DFT results

K (Im-3m), -0.8% biaxial strain in the (110) plane / PBE+D3(BJ) / density of states within about 0.2 eV of the Fermi level: 0.724 states/eV per atom / mean Fermi velocity: 8.375 10⁵ m/s / Drude plasma energy (mean over directions): 4.286 eV / resistivity times mean free path, ρλ (mean over directions): 21.28 10⁻¹⁶ Ω m² / energy relative to the unstrained cell: 0.240 meV/atom / mean in-plane stress, positive in tension: -0.061 GPa [measured: unstrained K (Im-3m): plasma energy 3.94 eV (from optical plasma edge, core polarisation neglected)]
AlB2-type magnesium diboride (P6/mmm), uniaxially strained by -0.5% along [11-20] / LDA (VWN) / density of states within about 0.2 eV of the Fermi level: 0.233 states/eV per atom / mean Fermi velocity: 8.403 10⁵ m/s
L10 NiCu / LDA (remark: doubtful) / density of states within about 0.2 eV of the Fermi level: 1.127 states/eV per atom
RhNiAl2 (P4/mmm) / LDA / density of states within about 0.2 eV of the Fermi level: 0.401 states/eV per atom / mean Fermi velocity: 4.758 10⁵ m/s
trigonal ditantalum boride (P-3m1) / r2SCAN / density of states within about 0.2 eV of the Fermi level: 0.690 states/eV per atom / mean Fermi velocity: 4.124 10⁵ m/s / Drude plasma energy (mean over directions): 5.087 eV / Drude plasma energy (in the basal plane): 5.395 eV / Drude plasma energy (along c): 4.407 eV / resistivity times mean free path, ρλ (mean over directions): 8.850 10⁻¹⁶ Ω m²
trigonal HfNbN (P3m1) / PW91 / density of states within about 0.2 eV of the Fermi level: 0.237 states/eV per atom / mean Fermi velocity: 3.517 10⁵ m/s
tetragonal YCo2Ge2 (I4/mmm) / LDA / density of states within about 0.2 eV of the Fermi level: 0.657 states/eV per atom
WC-type niobium nitride, (11-20) biaxial strain, ε_∥ = +2%, ε_⊥ = 0 / revPBE / density of states within about 0.2 eV of the Fermi level: 0.099 states/eV per atom / energy relative to the unstrained cell: 19.77 meV/atom / mean in-plane stress, positive in tension: 14.07 GPa
hexagonal Ru2MoNi (P-6m2) / SCAN / density of states within about 0.2 eV of the Fermi level: 1.211 states/eV per atom / mean Fermi velocity: 3.310 10⁵ m/s
Ga3Pt (Pm-3n) / LDA / density of states within about 0.2 eV of the Fermi level: 0.381 states/eV per atom
hexagonal LaCu2 (P6/mmm) / PBEsol / density of states within about 0.2 eV of the Fermi level: 0.606 states/eV per atom / mean Fermi velocity: 5.452 10⁵ m/s / Drude plasma energy (mean over directions): 5.243 eV / Drude plasma energy (in the basal plane): 5.658 eV / Drude plasma energy (along c): 4.295 eV / resistivity times mean free path, ρλ (mean over directions): 10.98 10⁻¹⁶ Ω m²
rhombohedral MoTiC2 (R-3m) / SCAN / density of states within about 0.2 eV of the Fermi level: 0.316 states/eV per atom / mean Fermi velocity: 5.471 10⁵ m/s
Pt2Si (I4/mmm), +1% biaxial strain in the (001) plane, other dimensions held / LDA / density of states within about 0.2 eV of the Fermi level: 0.260 states/eV per atom / mean Fermi velocity: 10.10 10⁵ m/s / energy relative to the unstrained cell: 5.253 meV/atom / mean in-plane stress, positive in tension: 5.456 GPa
tetragonal strontium disilicide (I41/amd), fixed LaSi2 cell / PBE / density of states within about 0.2 eV of the Fermi level: 0.271 states/eV per atom
hexagonal TaMoN2 (P-6m2) / PBE / density of states within about 0.2 eV of the Fermi level: 0.445 states/eV per atom / mean Fermi velocity: 4.883 10⁵ m/s
rock-salt scandium nitride, +2.25% biaxial strain parallel to (001) / WC / density of states within about 0.2 eV of the Fermi level: 0.026 states/eV per atom / energy relative to the unstrained cell: 15.93 meV/atom / mean in-plane stress, positive in tension: 9.420 GPa
TiTa2Al (P4/mmm), on the lattice of TiW2Al / r2SCAN / density of states within about 0.2 eV of the Fermi level: 0.976 states/eV per atom / mean Fermi velocity: 3.123 10⁵ m/s / Drude plasma energy (mean over directions): 4.766 eV / Drude plasma energy (in the basal plane): 4.414 eV / Drude plasma energy (along c): 5.402 eV / resistivity times mean free path, ρλ (mean over directions): 8.420 10⁻¹⁶ Ω m²
NbRu2Ta (Fm-3m) / WC / density of states within about 0.2 eV of the Fermi level: 1.565 states/eV per atom / mean Fermi velocity: 3.008 10⁵ m/s
hexagonal ScAuAl (P63mc) / revPBE / density of states within about 0.2 eV of the Fermi level: 0.577 states/eV per atom
tetragonal NiCuAl (I4mm) / revPBE / density of states within about 0.2 eV of the Fermi level: 0.447 states/eV per atom / mean Fermi velocity: 6.570 10⁵ m/s
B2 RuTi / PBE / density of states within about 0.2 eV of the Fermi level: 0.256 states/eV per atom / mean Fermi velocity: 7.064 10⁵ m/s / shear modulus (Hill average): 108.6 GPa / Young's modulus (Hill average): 278.8 GPa / elastic constant C11: 416.3 GPa / elastic constant C12: 114.1 GPa
tetragonal dizirconium silicide (I4/mcm) / PBE / density of states within about 0.2 eV of the Fermi level: 0.501 states/eV per atom
tetragonal RuWN (P4/nmm) / PBEsol / density of states within about 0.2 eV of the Fermi level: 0.693 states/eV per atom
cubic AuGa2 (Fm-3m), fixed PtGa2 cell / PBEsol / density of states within about 0.2 eV of the Fermi level: 0.269 states/eV per atom / mean Fermi velocity: 11.71 10⁵ m/s / shear modulus (Hill average): 17.76 GPa / Young's modulus (Hill average): 51.01 GPa / elastic constant C11: 147.6 GPa / elastic constant C12: 126.5 GPa